Computed values

Q: What does ωB97M(2)//PBE0-D3(BJ) give for the gas-phase reaction W(OMe)6 → WH(OMe)5 + HCHO (remark: not checked against measurements)?
A: The enthalpy of activation, ΔH‡, at T = 298 K for one step is 235.4 kJ/mol.

Task: estimate the r2SCAN+rVV10 result for wurtzite Al0.75Sc0.25N with B on 8.33% of the cation sites ((0001) film at 0% biaxial strain, one quasi-random Al32Sc12B4N48 cell, lowest unconstrained path found for polarization reversal in 48 formula units) (remark: not checked against measurements).
Answer: polarization switching barrier 55.8 meV per formula unit